Simulation summary

NbH2 deposited on ZnTe(001); r²SCAN with HSE06 band edges (remark: this method failed its lab check); Schottky barrier height for electrons 0.99 eV; Schottky barrier height for holes 0.97 eV
VH2 on Si(001); r²SCAN with HSE06 band edges (remark: this method failed its lab check); Schottky barrier height for electrons 0.43 eV; Schottky barrier height for holes 0.69 eV
P63/mmc Ru(0001) on R3m InGaZnO4(11-20); r²SCAN+rVV10 with HSE06 band edges (remark: this method failed a lab check: a barrier's change between two metals on one substrate); Schottky barrier height for electrons 0.16 eV; Schottky barrier height for holes 2.82 eV
TiNi deposited on ZnTe(110); r²SCAN with HSE06 band edges (remark: this method failed its lab check); Schottky barrier height for electrons 0.77 eV; Schottky barrier height for holes 1.19 eV
CaSi deposited on Si(110), with interfacial Zr; r²SCAN with HSE06 band edges (remark: this method failed its lab check); Schottky barrier height for electrons 0.50 eV; Schottky barrier height for holes 0.62 eV
tetragonal CdZnTe2(100) [zincblende (110)] contacted by orthorhombic Pt2Ge3(100); r²SCAN+rVV10 with HSE06 band edges (remark: this method failed a lab check: a barrier's change between two metals on one substrate); Schottky barrier height for electrons 1.04 eV; Schottky barrier height for holes 0.49 eV
WSi2 deposited on Si(100), with interfacial Cl; r²SCAN with HSE06 band edges (remark: this method failed its lab check); Schottky barrier height for electrons 0.64 eV; Schottky barrier height for holes 0.47 eV
Fe deposited on GaN(0001); r²SCAN with HSE06 band edges (remark: this method failed its lab check); Schottky barrier height for electrons 0.95 eV; Schottky barrier height for holes 2.20 eV; vs experiment: Fe on GaN: Schottky barrier for electrons = 0.85 eV (n-type, chemically cleaned, air-exposed, I-V)
V3Sn deposited on ZnO(10-10); r²SCAN with HSE06 band edges (remark: this method failed its lab check); Schottky barrier height for electrons -0.26 eV; Schottky barrier height for holes 2.76 eV
Cr3Ge deposited on 6H-SiC(0001); r²SCAN with HSE06 band edges (remark: this method failed its lab check); Schottky barrier height for electrons 0.79 eV; Schottky barrier height for holes 2.12 eV
monolayer TiS3 on Re(0001); r²SCAN+rVV10 with HSE06 band edges (remark: the sheet didn't stay whole; this method failed a lab check: a barrier's change between two contacts, against spectra); Schottky barrier height for electrons 0.054 eV; Schottky barrier height for holes 1.062 eV
WSi2(110)/Si(111) interface with Pt substituted for W, 1.95×10¹⁴ cm⁻²; HSE06 (remark: another sort of site lies lower; a lone dopant may differ; an idealized interface; the same calculation in r2SCAN failed its lab check); electron Schottky barrier height 0.43 eV; Schottky barrier height for holes 0.73 eV
Sc3Si5 deposited on O-terminated diamond(100); r²SCAN with HSE06 band edges (remark: this method failed its lab check); Schottky barrier height for electrons 2.95 eV; Schottky barrier height for holes 2.34 eV
Ni(111) on Ga2O3(01−12) (corundum structure); r²SCAN+rVV10 with HSE06 band edges; Schottky barrier height for electrons 1.53 eV; vs experiment: Ni on Ga2O3 (β): Schottky barrier for electrons = 1.1 eV (298 K, Ni/Au contact, ideality factor 1.08)
tetragonal Ag4SiO4(110) contacted by tetragonal FePd(101); r²SCAN+rVV10 with HSE06 band edges (remark: this method failed a lab check: a barrier's change between two metals on one substrate); Schottky barrier height for electrons 0.39 eV; Schottky barrier height for holes 1.41 eV
VCoSi deposited on β-Ga2O3(100); r²SCAN with HSE06 band edges (remark: this method failed its lab check); Schottky barrier height for electrons 0.28 eV; Schottky barrier height for holes 3.91 eV